DFT results

bare Ru(0001), surface Ru atom (bonded to H and 9 Ru, and to S of the adsorbate; 0.1 Å above the adsorbate-free surface's top heavy atom) beside the adsorbed product of the step EtSH → SEt* + H* (EtSH dissociates at a bond to H), coverage 0.99 per nm² by PBEsol ΔSCF on r2SCAN+rVV10 geometries (remark: its lab check passed, but had no case like this; the product may have lower forms) => Ru 3d5/2 XPS peak position on a Fermi-referenced binding-energy scale calibrated with one measured line 279.78 eV, Ru 3d5/2 core-level shift with respect to the substrate line -0.21 eV
bare RuAl(110), surface Ru atom (bonded to 6 Al and 4 Ru, and to Zn of the adsorbate; level with the adsorbate-free surface's top heavy atom; one of 2 alike) beside reacted ZnMe2 (split into CH3Zn (on Ru) and CH3 (on Al and Ru)), coverage 1.00 per nm² by r2SCAN ΔSCF on r2SCAN+rVV10 geometries (remark: its lab check passed, but had no case like this; its calibration, in a metal, may not carry over; other products may be lower) => Ru 3d5/2 XPS peak position on a Fermi-referenced binding-energy scale calibrated with one measured line 278.57 eV